DFT results

4H hexagonal metallic silver, (0001) plane strained biaxially by -4.5% by EAM (force field) → strain energy per atom 51.60 meV atom⁻¹, half-trace of the in-plane stress tensor (compression negative) -12.04 GPa
cubic boron monophosphide, (001) plane strained biaxially by -3% by DFT (r2SCAN) → strain energy per atom 28.57 meV atom⁻¹, half-trace of the in-plane stress tensor (compression negative) -13.63 GPa
BeTe (F-43m), +2.25% biaxial strain in the (001) plane, other dimensions held by DFT-PBEsol → strain energy per atom 9.197 meV atom⁻¹, half-trace of the in-plane stress tensor (compression negative) 2.870 GPa
Al2PSb (P3m1), (0001) plane strained biaxially by -4.5% by PBE+D3(BJ) → strain energy per atom 48.87 meV atom⁻¹, half-trace of the in-plane stress tensor (compression negative) -7.562 GPa
NaInSe2 (R-3m), (0001) plane strained biaxially by -1.2% by SevenNet-l3i5 (machine-learned potential) → strain energy per atom 2.032 meV atom⁻¹, half-trace of the in-plane stress tensor (compression negative) -1.114 GPa
β-elemental tin, (001) plane strained biaxially by +2.4% by PET-OMAD-S (machine-learned potential) → strain energy per atom 9.631 meV atom⁻¹, half-trace of the in-plane stress tensor (compression negative) 2.335 GPa
AlH3 (R-3c), +1% biaxial strain in the (10-10) plane by DFT (LDA) → strain energy per atom 0.208 meV atom⁻¹, half-trace of the in-plane stress tensor (compression negative) 1.283 GPa
wurtzite ZnO (P63mc), +2% uniaxial strain along [0001] by PBEsol+D3 → strain energy per atom 1.828 meV atom⁻¹, uniaxial stress (tension positive) 2.208 GPa
MgGeN2 (R3m), +1.2% biaxial strain in the (0001) plane by PET-MAD-S 1.6 (machine-learned potential) → strain energy per atom 3.761 meV atom⁻¹, half-trace of the in-plane stress tensor (compression negative) 4.020 GPa
MgZnO2 (R-3m), uniaxial [1-100] strain of -1.6% by rigid-ion Morse (force field) → strain energy per atom 2.080 meV atom⁻¹, uniaxial stress (tension positive) -4.494 GPa
rock-salt calcium monoselenide, (001) plane strained biaxially by -1.2% by DFT (LDA) → strain energy per atom 3.277 meV atom⁻¹, half-trace of the in-plane stress tensor (compression negative) -1.869 GPa
Al (Fm-3m), +1.5% biaxial strain in the (001) plane by DFT-PBEsol (remark: doubtful: the k-mesh, or the interpolation on it, may be too coarse) → strain energy per atom 4.697 meV atom⁻¹, half-trace of the in-plane stress tensor (compression negative) 2.379 GPa
rock-salt barium monoselenide, -3% strain along [111], no Poisson relaxation by rev-vdW-DF2 → strain energy per atom 6.224 meV atom⁻¹, uniaxial stress (tension positive) -1.803 GPa
Mg2GeO4 (Fd-3m), +2.25% biaxial strain in the (001) plane, other dimensions held by rigid-ion Morse (force field) → strain energy per atom 11.60 meV atom⁻¹, half-trace of the in-plane stress tensor (compression negative) 7.465 GPa
periclase (magnesium monoxide), sheared by +3% between the [001] and [110] axes by SevenNet-l3i5 (machine-learned potential) → strain energy per atom 3.136 meV atom⁻¹, shear stress σ_s 3.492 GPa
zinc-blende gallium monoarsenide, uniaxial [110] strain of -2.4% by DFT (LDA) → strain energy per atom 5.073 meV atom⁻¹, uniaxial stress (tension positive) -3.037 GPa